Simulation summary

At the PBE level, TlGaNP (R3m) (at 3 GPa) shows a theoretical band-gap energy of 0.00 eV.

At the PBEsol level, ordered PbZr₀.₅Ti₀.₅O₃ (#25) shows a heat of formation of -2.45 eV per atom.